Simulation summary

Q: What does r2SCAN+rVV10 give for epsilon-Fe?
A: The near-Fermi-level density of states (DOS, window half-width ≈ 0.4 eV) is 1.217 states/eV per atom.

Task: estimate the HSE06 hybrid DFT result for orthorhombic ordered Ag7Sn0.5Ge0.5 (Amm2, No. 38).
Answer: near-Fermi-level density of states (DOS, window half-width ≈ 0.4 eV) 0.254 states/eV per atom

Q: What does HSE06 hybrid DFT give for a Mg dopant on an In site in tetragonal InZn2Sc3 (P4/mmm, No. 123) (11.1% Mg)?
A: The near-Fermi-level density of states (DOS, window half-width ≈ 0.4 eV) is 0.494 states/eV per atom.

Task: estimate the WC result for Ti3Nb2C4 (C2/m).
Answer: near-Fermi-level density of states (DOS, window half-width ≈ 0.4 eV) 0.357 states/eV per atom